Calculated properties

With r2SCAN+rVV10, we obtain for the etch step (*Ge)GeCl3 + HF(g) → *GeH + GeCl3F(g) (HF breaking the last Ge-Ge back bond; once the site has reacted with 2 Cl2) on (2×1) Ge(100) with one chlorine atom chemisorbed on each atom of the surface dimers (1.28 nm² cell) (remark: includes the strain of a crowded layer; may include the relief of strain in an etched pit) a ΔE_ZPE (separated reactants → separated products) of 0.00 eV.